{"compound": "Li3TlTe3", "space_group": "Pm-3m", "method": "GGA-PBEsol", "electronic density of states near the Fermi level (within about 0.2 eV) [states/eV per atom]": 0.441}
{"compound": "TiWN2", "space_group": "P-6m2", "system": "at 7.5 GPa", "method": "GGA-PBEsol", "electronic density of states near the Fermi level (within about 0.2 eV) [states/eV per atom]": 0.462, "⟨v_F⟩ [10⁵ m/s]": 2.590}
{"compound": "Zr2CSn MAX phase", "system": "+0.8% uniaxial strain along [11-20]", "method": "rev-vdW-DF2", "electronic density of states near the Fermi level (within about 0.2 eV) [states/eV per atom]": 0.393}
{"compound": "Pt3PdSi4", "space_group": "Pm", "system": "+0.75% uniaxial strain along [100]", "method": "RPBE+SOC", "electronic density of states near the Fermi level (within about 0.2 eV) [states/eV per atom]": 0.242}